Calculated properties

We ran DFT-LDA on rhombohedral Cl1 Cs1 I6 in R-3m (remark: doubtful: the gap is so narrow that the bands may be inverted) and found that its hole conductivity effective mass (directional harmonic mean) is 1.116 m0.

We ran r2SCAN+D4 on orthorhombic Hg3 K3 Rb3 Se1 Te2 in Imm2 (remark: doubtful) and found that its hole conductivity effective mass (directional harmonic mean) is 0.699 m0.

When cubic palladium thallium chloride (PdTl2Cl6) in Fm-3m is calculated with BLYP (remark: doubtful), the hole conductivity effective mass (directional harmonic mean) is 2.108 m0.

We ran r²SCAN on rhombohedral ordered Mg0.5Cd0.5SnO3 in R3 and found that its hole conductivity effective mass (directional harmonic mean) is 1.967 m0.

We ran r2SCAN+rVV10 on trigonal S1 Se4 Te1 Zn6 in P3m1 and found that its hole conductivity effective mass (directional harmonic mean) is 0.325 m0.

When Ba2Ag2S2Se in C2/m is calculated with GGA-PBEsol, the hole conductivity effective mass (directional harmonic mean) is 0.717 m0, the shear modulus (VRH average) is 19.88 GPa, the E_VRH is 51.95 GPa, the Voigt-Reuss-Hill Poisson ratio ν_VRH is 0.306 and the polycrystalline longitudinal elastic wave velocity vl is 3.594 km s⁻¹.

When rhombohedral rubidium zinc phosphide (RbZn4P3) in R-3m is calculated with TASK, the hole conductivity effective mass (directional harmonic mean) is 0.293 m0.

We ran r2SCAN+rVV10 on LuLaN2 in R-3m and found that its hole conductivity effective mass (directional harmonic mean) is 0.454 m0.

When cubic intermetallic Sr2Sn in Fm-3m is calculated with GGA-PBEsol, the hole conductivity effective mass (directional harmonic mean) is 0.443 m0, the shear modulus (VRH average) is 16.26 GPa, the E_VRH is 40.60 GPa, the elastic constant C11 is 54.97 GPa and the elastic constant C12 is 12.85 GPa.

When In2TeS4 in I4/m is calculated with mBJ, the hole conductivity effective mass (directional harmonic mean) is 2.794 m0.

We ran GGA-PBEsol on orthorhombic C3 Si1 Sn2 in Imm2 and found that its hole conductivity effective mass (directional harmonic mean) is 0.339 m0, its shear modulus (VRH average) is 111.0 GPa, its E_VRH is 270.4 GPa, its max. Γ phonon freq. (computed cell) is 777.2 cm⁻¹, its mixing enthalpy with respect to F-43m SiC and F-43m SnC is 52.27 meV atom⁻¹ and its Voigt-Reuss-Hill Poisson ratio ν_VRH is 0.218.

We ran r2SCAN+SOC on trigonal Al4 As1 Ga2 Sb5 in P3m1 and found that its hole conductivity effective mass (directional harmonic mean) is 0.124 m0.

We ran GGA-PBEsol on tetragonal Au1 La2 Li1 O2 Se2 in P-4m2 and found that its hole conductivity effective mass (directional harmonic mean) is 0.454 m0, its shear modulus (VRH average) is 34.12 GPa, its E_VRH is 88.88 GPa, its elastic constant C11 is 147.1 GPa and its elastic constant C12 is 51.05 GPa.

We ran DFT-LDA on monoclinic indium aluminum telluride (InAlTe3) in Cc and found that its hole conductivity effective mass (directional harmonic mean) is 0.281 m0.

When orthorhombic As1 B4 P1 Sb2 in Pmm2 is calculated with HLE17, the hole conductivity effective mass (directional harmonic mean) is 0.256 m0.

We ran r2SCAN+rVV10 on tetragonal ordered MgSi0.5Ge0.5As2 in I-4 and found that its hole conductivity effective mass (directional harmonic mean) is 0.248 m0 and its mixing enthalpy with respect to I-42d MgSiAs2 and I-42d MgGeAs2 is -0.459 meV atom⁻¹.

We ran GGA-PBEsol on monoclinic Cd1 Hg1 S4 Sn1 Zn1 in Pm (remark: doubtful) and found that its hole conductivity effective mass (directional harmonic mean) is 1.411 m0.

When monoclinic Mn1 O7 P2 Zn1 in C2 is calculated with HISS, the hole conductivity effective mass (directional harmonic mean) is 1.426 m0 and the largest atomic spin magnetic moment is 4.449 μB.

When tetragonal Cs2 I2 K2 O1 in I4/mmm is calculated with r2SCAN+D3(BJ), the hole conductivity effective mass (directional harmonic mean) is 3.032 m0.

When K2HgSe in Fm-3m is calculated with mTASK, the hole conductivity effective mass (directional harmonic mean) is 0.856 m0.

We ran BLYP on Zn4Cd2Te5Se in Cm and found that its hole conductivity effective mass (directional harmonic mean) is 0.183 m0.

When TlHSe in I4mm is calculated with rev-vdW-DF2, the hole conductivity effective mass (directional harmonic mean) is 0.414 m0.

When tetragonal ordered Sr0.8Ba0.2Te in I4/mmm is calculated with WC, the hole conductivity effective mass (directional harmonic mean) is 0.349 m0.

We ran TASK on GaAl2BN4 in R3m and found that its hole conductivity effective mass (directional harmonic mean) is 0.642 m0.

When Sr2TlGa3P4 in Cm is calculated with HSE, the hole conductivity effective mass (directional harmonic mean) is 0.131 m0 and the mixing enthalpy with respect to R-3m SrGa2P2 and R-3m SrTl2P2 is 12.14 meV atom⁻¹.

We ran DFT-LDA on Mg4ZnHgO6 in C2/m (remark: doubtful) and found that its hole conductivity effective mass (directional harmonic mean) is 1.060 m0.

When rhombohedral Al4 As4 Cd1 S1 in R3m is calculated with r²SCAN, the hole conductivity effective mass (directional harmonic mean) is 0.327 m0.

We ran GFN1-xTB (tight binding) on monoclinic Br2 Cl2 Cu2 Hg1 in C2 (remark: doubtful) and found that its hole conductivity effective mass (directional harmonic mean) is 5.854 m0.

When Mg2CdHgTe4 in Pm is calculated with SOGGA, the hole conductivity effective mass (directional harmonic mean) is 0.261 m0 and the mixing enthalpy with respect to Amm2 MgCdTe2 and Amm2 MgHgTe2 is 0.001 meV atom⁻¹.

When trigonal ordered Cd0.75Hg0.25S0.5Se0.5 in P3m1 is calculated with PBEsol+D3 (remark: doubtful: the gap is so narrow that the bands may be inverted), the hole conductivity effective mass (directional harmonic mean) is 0.123 m0.

We ran LAK on cubic intermetallic TaRuBi in F-43m and found that its hole conductivity effective mass (directional harmonic mean) is 0.663 m0.

We ran r²SCAN on trigonal ordered Mg0.5Zn0.5S0.625Se0.375 in P3m1 and found that its hole conductivity effective mass (directional harmonic mean) is 0.504 m0.